According to vdW-DF3-opt2, Ca2Au2SeTeF2 (P4mm) has a ΔH_f of -1.91 eV per atom.